DFT results

melt-quenched amorphous Zr0.75Sr0.19La0.06O1.78 | r²SCAN with HSE06's shift (remark: a learned potential made the glass) | computed Tauc gap 5.300 eV | refractive index at 633 nm 2.077
melt-quenched amorphous Ta0.81Pb0.19O2.215 | r²SCAN+rVV10 (remark: a learned potential made the glass) | density 7.731 g/cm³ | Young's modulus 68.043 GPa | mean coordination of the cations 5.695 | mean bond length 2.087 Å | formation energy -2.837 eV/atom
melt-quenched amorphous Si–O (33.3 at.% Si and 66.7 at.% O), O vacancy, mean of the individual site values | HSE (remark: this method failed its lab check; a learned potential made the glass; HSE06 spreads holes too much in silica) | transition level above valence band (+2/0) 2.56 eV | transition level below conduction band (+2/0) 4.93 eV | transition level above valence band (0/-2) 7.30 eV | transition level below conduction band (0/-2) 0.19 eV
melt-quenched amorphous Ga0.28Se0.72 | r²SCAN+rVV10 (remark: a learned potential made the glass) | density 4.580 g/cm³ | Young's modulus 24.148 GPa | mean coordination 2.823 | mean bond length 2.422 Å | formation energy -0.375 eV/atom
amorphous Ti53Nb37La10 oxide | r²SCAN+rVV10 (remark: a learned potential made the glass; this method failed its lab check; its conductivities tend to be low) | Allen-Feldman thermal conductivity at 300 K 0.904 W/(m K) | thermal diffusivity at 300 K 0.378 mm²/s
melt-quenched amorphous SiBaLaOxNy (Si:Ba:La = 61:26:13, O:N = 87:13) | r²SCAN+rVV10 (remark: a learned potential made the glass) | mean Born charge (Ba) 2.67 e | mean Born charge (La) 3.84 e | mean Born charge (N) -2.27 e | mean Born charge (O) -1.92 e | mean Born charge (Si) 3.10 e
amorphous In2O3, Ru on In's site, mean over sites, Fermi level at the valence band's top, against hcp Ru and tetragonal In | r²SCAN (remark: the same calculation in HSE06 failed its lab check; a learned potential made the glass) | formation energy (charge +3) -0.04 eV | formation energy (charge +2) -0.07 eV | formation energy (charge +1) 1.04 eV | formation energy (charge 0) 3.07 eV | formation energy (charge -1) 5.40 eV
amorphous Ge5Se85Te10 | r²SCAN+rVV10 (remark: a learned potential made the glass; its conductivities tend to be high) | Cahill-Pohl minimum thermal conductivity at 300 K 0.23 W/(m K) | Cahill-Pohl minimum thermal conductivity at high temperature 0.23 W/(m K) | longitudinal speed of sound 2.00 km/s | transverse speed of sound 1.05 km/s
melt-quenched amorphous Al0.52Ti0.26Zr0.13Bi0.09O1.695 | r²SCAN+rVV10 (remark: a learned potential made the glass; this method failed its lab check; its conductivities tend to be low) | Allen-Feldman thermal conductivity at 300 K 1.10 W/(m K) | thermal diffusivity at 300 K 0.443 mm²/s
amorphous Si53Al39Ti8 oxide | r²SCAN (remark: a learned potential made the glass) | formation energy -2.985 eV/atom
amorphous As18S82 | r²SCAN (remark: a learned potential made the glass) | static dielectric constant 6.100
amorphous HfO2, In on Hf's site, mean over sites, Fermi level at the valence band's top, against tetragonal In and hcp Hf | r²SCAN (remark: the same calculation in HSE06 failed its lab check; a learned potential made the glass) | formation energy (charge 0) 7.76 eV | formation energy (charge -1) 7.97 eV | formation energy (charge -2) 11.97 eV | formation energy (charge -3) 15.17 eV
a-TaZrOx (Ta:Zr = 74:26) | r²SCAN+rVV10 (remark: a learned potential made the glass) | harmonic heat capacity (100 K) 0.134 J/(g K) | harmonic heat capacity (150 K) 0.200 J/(g K) | harmonic heat capacity (200 K) 0.251 J/(g K) | harmonic heat capacity (250 K) 0.290 J/(g K) | harmonic heat capacity (300 K) 0.319 J/(g K) | harmonic heat capacity (400 K) 0.357 J/(g K)
amorphous Si49Te51 | r²SCAN+rVV10 (remark: a learned potential made the glass) | harmonic heat capacity (500 K) 0.303 J/(g K) | harmonic heat capacity (600 K) 0.307 J/(g K)
melt-quenched amorphous Ge0.31As0.12Se0.57 | r²SCAN+D3 (remark: a learned potential made the glass) | computed gap without tail states 1.537 eV
melt-quenched amorphous HfSiOxNy (Hf:Si = 52:48, O:N = 50:50) | r²SCAN+rVV10 (remark: a learned potential made the glass; this method failed its lab check; its conductivities tend to be low) | Allen-Feldman thermal conductivity (100 K) 0.325 W/(m K) | Allen-Feldman thermal conductivity (150 K) 0.462 W/(m K) | Allen-Feldman thermal conductivity (200 K) 0.572 W/(m K) | Allen-Feldman thermal conductivity (250 K) 0.657 W/(m K) | Allen-Feldman thermal conductivity (400 K) 0.811 W/(m K) | Allen-Feldman thermal conductivity (500 K) 0.864 W/(m K)
amorphous Ge25S67Se8 | r²SCAN+rVV10 (remark: a learned potential made the glass) | density 2.67 g/cm³
melt-quenched amorphous SiBCaOxNy (Si:B:Ca = 89:6:5, O:N = 32:68) | r²SCAN+rVV10 (remark: a learned potential made the glass) | electronic dielectric constant 3.40 | static dielectric constant 7.23
melt-quenched amorphous Ge0.09As0.24Sb0.21Se0.46 | r²SCAN+rVV10 (remark: a learned potential made the glass) | density 4.86 g/cm³
a-Mg0.7Cu0.285Au0.015 | r²SCAN (remark: a learned potential made the glass) | harmonic heat capacity (100 K) 0.389 J/(g K) | harmonic heat capacity (150 K) 0.504 J/(g K) | harmonic heat capacity (200 K) 0.561 J/(g K) | harmonic heat capacity (250 K) 0.592 J/(g K) | harmonic heat capacity (300 K) 0.610 J/(g K) | harmonic heat capacity (400 K) 0.629 J/(g K)
melt-quenched amorphous C-H (22 at.% H, balance C, ρ = 2.063 g/cm³) | r²SCAN+rVV10 (remark: a learned potential made the glass; this method failed its lab check; its conductivities tend to be low) | Allen-Feldman thermal conductivity (600 K) 2.02 W/(m K)
amorphous Ge19Ga11Te58Se12 | r²SCAN+rVV10 (remark: a learned potential made the glass; its conductivities tend to be high) | Cahill-Pohl minimum thermal conductivity at 300 K 0.26 W/(m K) | Cahill-Pohl minimum thermal conductivity at high temperature 0.26 W/(m K) | longitudinal speed of sound 2.32 km/s | transverse speed of sound 1.28 km/s
melt-quenched amorphous In0.8Sn0.2O1.6 | r²SCAN+rVV10 (remark: a learned potential made the glass) | electronic dielectric constant 4.49 | static dielectric constant 16.4
melt-quenched amorphous Ga0.08Se0.62S0.3 | r²SCAN+rVV10 (remark: a learned potential made the glass; this method failed its lab check; its conductivities tend to be low) | Allen-Feldman thermal conductivity (100 K) 0.129 W/(m K) | Allen-Feldman thermal conductivity (150 K) 0.135 W/(m K) | Allen-Feldman thermal conductivity (200 K) 0.137 W/(m K) | Allen-Feldman thermal conductivity (250 K) 0.139 W/(m K) | Allen-Feldman thermal conductivity (400 K) 0.140 W/(m K) | Allen-Feldman thermal conductivity (500 K) 0.140 W/(m K)